Calculated properties

compound; case; theory; remark; center of gravity of the yttrium d level in the conduction band referenced to the valence band maximum [eV]; Y d-band minimum in the conduction band (relative to EV) [eV]; upper edge of the Y d level in the conduction band relative to the VBM [eV]; degree of filling of the Y d-derived band lying in the conduction band [%]; dopant (Y) contribution to the Y d level within the conduction band (CB) [%]
crystalline InP (F-43m) containing 6.25 Y_In impurities per hundred In sites (1.2×10²¹ cm⁻³); periodic doping, neutral charge state, lattice vectors held at pristine r2SCAN+rVV10 values, SOC off; DFT-r2SCAN; not checked against measurements; 2.59; 2.25; 3.06; 0.0; 35